DFT results

the 4H polytype of SiC (P6₃mc) in which boron occupies 1.56% of the carbon sites (7.6×10²⁰ dopants per cm³) (periodically repeated neutral dopants, k site coordinated by 4 Si, r2SCAN lattice constants of the pristine host, site symmetry 3m, no SOC) was studied in HSE06 on r2SCAN geometries (remark: not checked against measurements; another form is close in energy, and other methods may prefer it; its carriers are neither clearly free nor bound; the valence band edge is ill-defined), where its calculated mean energy of the lowest minority-spin impurity band in the gap (above the valence band edge) equals 0.070 eV, its calculated bottom of the lowest minority-spin impurity band in the gap (above the valence band edge) equals -0.06 eV, its calculated top of the lowest minority-spin impurity band in the gap (above the valence band edge) equals 0.47 eV, its fractional occupancy of the lowest in-gap impurity band in the minority spin channel equals 76 %, its share on B of the lowest minority-spin impurity band in the gap equals 20 % and its site-projected weight on the neighbors of B (lowest in-gap impurity band, minority spin) equals 20 %.